Calculated properties

Compound  System  Method  Distance from the I atom to its nearest neighbour, Al (charge 0) [Å]  Displacement of the I atom from the lattice site (charge 0) [Å]
CuAu-ordered GaAlAs2  substitutional I impurity at the As site, atomically ordered alloy  DD-RSH-CAM  2.73  0.14